First-principles data

At the ωB97X-D3(BJ) level, gaseous SiF3(NHMe)⁻ (doublet, anion of: trifluoro(methylamino)silane) (remark: the ion is at best metastable) shows a widest angle at silicon between Si–F and Si–N bonds of 111 degrees.